Computed values

Q: What does r2SCAN+rVV10 give for a free-standing (100) nanosheet of β-Ga2O3 (C2/m) containing 6 layers of cations (indices on the 12.2×3.0×5.8 Å cell, (2×1) cell, no passivation, 2 Zn_Ga and 1 V_O per 35 Å² supercell, dopants at mid-slab) (remark: not checked against measurements)?
A: The mean change on doping in the bond vectors of cation layer 1 (counted from the surface, mean of both faces) is 0.01 Å, the mean change on doping in the bond vectors of cation layer 2 (counted from the surface, mean of both faces) is 0.03 Å and the mean change on doping in the bond vectors of cation layer 3 (counted from the surface, mean of both faces) is 0.32 Å.

Q: What does r2SCAN+rVV10 give for a free-standing HfO2 slab (parent phase: polar orthorhombic Pca21, orientation: (100), cation layers: 6) (polar axis: c, supercell: 1×2 (51 Å²), surfaces: bare, defects per supercell: 2 Al_Hf + 1 V_O, dopant position: second cation layer) (remark: not checked against measurements; the doped film is only metastable)?
A: The mean change on doping in the bond vectors of cation layer 1 (counted from the face near the dopants) is 0.51 Å, the mean change on doping in the bond vectors of cation layer 2 (counted from the face near the dopants) is 0.56 Å, the mean change on doping in the bond vectors of cation layer 3 (counted from the face near the dopants) is 0.12 Å, the mean change on doping in the bond vectors of cation layer 4 (counted from the face near the dopants) is 0.05 Å, the mean change on doping in the bond vectors of cation layer 5 (counted from the face near the dopants) is 0.03 Å and the mean change on doping in the bond vectors of cation layer 6 (counted from the face near the dopants) is 0.01 Å.

Q: What does r2SCAN+rVV10 give for a free-standing Hf0.5Zr0.5O2 slab (parent phase: polar orthorhombic Pca21, orientation: (100), cation layers: 6) (polar axis c, Hf and Zr in alternate planes, 1×2 cell, bare, doped with 2 N for O and 1 O vacancy per 51 Å² cell, dopants in the second cation layer at the face with the lower vacuum level before doping) (remark: not checked against measurements)?
A: The mean change on doping in the bond vectors of cation layer 1 (counted from the face with the higher vacuum level before doping) is 0.01 Å, the mean change on doping in the bond vectors of cation layer 2 (counted from the face with the higher vacuum level before doping) is 0.03 Å, the mean change on doping in the bond vectors of cation layer 3 (counted from the face with the higher vacuum level before doping) is 0.05 Å, the mean change on doping in the bond vectors of cation layer 4 (counted from the face with the higher vacuum level before doping) is 0.17 Å, the mean change on doping in the bond vectors of cation layer 5 (counted from the face with the higher vacuum level before doping) is 0.50 Å and the mean change on doping in the bond vectors of cation layer 6 (counted from the face with the higher vacuum level before doping) is 0.61 Å.

Task: estimate the r2SCAN+rVV10 result for an m-Hf0.5Zr0.5O2 (001) slab in vacuum (P21/c, 6 cation layers) (Hf and Zr in alternate planes, 2×1 cell, bare, doped with 1 La for Hf and 1 interstitial H per 53 Å² cell, dopants in the middle layers) (remark: not checked against measurements).
Answer: mean change on doping in the bond vectors of cation layer 1 (counted from the face with the higher vacuum level before doping) 0.13 Å, mean change on doping in the bond vectors of cation layer 2 (counted from the face with the higher vacuum level before doping) 0.28 Å, mean change on doping in the bond vectors of cation layer 3 (counted from the face with the higher vacuum level before doping) 0.29 Å, mean change on doping in the bond vectors of cation layer 4 (counted from the face with the higher vacuum level before doping) 0.14 Å, mean change on doping in the bond vectors of cation layer 5 (counted from the face with the higher vacuum level before doping) 0.07 Å and mean change on doping in the bond vectors of cation layer 6 (counted from the face with the higher vacuum level before doping) 0.04 Å

Task: estimate the r2SCAN+rVV10 result for a free-standing HfO2 slab (parent phase: polar orthorhombic Pca21, orientation: (111), cation layers: 6) (polar axis [001], (1×2) surface cell of 90 Å² with 2 × (OH⁻ adsorbed on the P+ surface, H⁺ on the P− surface) and 2 Y_Hf + 1 V_O, dopants at the slab center) (remark: not checked against measurements).
Answer: mean change on doping in the bond vectors of cation layer 1 (counted from the polarization's positive face) 0.18 Å, mean change on doping in the bond vectors of cation layer 2 (counted from the polarization's positive face) 0.18 Å, mean change on doping in the bond vectors of cation layer 3 (counted from the polarization's positive face) 0.25 Å, mean change on doping in the bond vectors of cation layer 4 (counted from the polarization's positive face) 0.08 Å, mean change on doping in the bond vectors of cation layer 5 (counted from the polarization's positive face) 0.02 Å and mean change on doping in the bond vectors of cation layer 6 (counted from the polarization's positive face) 0.01 Å

Q: What does r2SCAN+rVV10 give for an m-ZrO2 (-111) slab in vacuum (P21/c, 6 cation layers) (with 2 H2O taken up on each face, doped with 1 La for Zr and 1 interstitial H per 44 Å² cell, dopants in the second cation layer) (remark: not checked against measurements)?
A: The mean change on doping in the bond vectors of cation layer 1 (counted from the face near the dopants) is 0.12 Å, the mean change on doping in the bond vectors of cation layer 2 (counted from the face near the dopants) is 0.19 Å, the mean change on doping in the bond vectors of cation layer 3 (counted from the face near the dopants) is 0.05 Å, the mean change on doping in the bond vectors of cation layer 4 (counted from the face near the dopants) is 0.01 Å, the mean change on doping in the bond vectors of cation layer 5 (counted from the face near the dopants) is 0.01 Å and the mean change on doping in the bond vectors of cation layer 6 (counted from the face near the dopants) is 0.01 Å.